First-principles data

[GGA-PBE] WC-type niobium(III) nitride: formation energy = -1.2 eV/atom; vs experiment: NbN (hexagonal): formation enthalpy -56.8 kcal/mol